Calculated properties

Q: What does HSE06-D3(BJ)//r2SCAN+rVV10 with a CCSD(T) cluster correction give for the reaction O-Al(NMe2)2* + NH3 → O-Al(NH2)(NMe2)* + HNMe2 (co-reactant's ligand exchange; following O-H* + Al(NMe2)3 → O-Al(NMe2)2* + HNMe2; the grafted Al is bonded to one O and one OH of the surface) on α-cristobalite SiO2(101) surface with 4.9 single silanol groups/nm² (1.63 nm² supercell) (remark: not checked against measurements; includes a rearrangement of the surface)?
A: The adsorption energy before reaction (negative if bound) is -0.92 eV.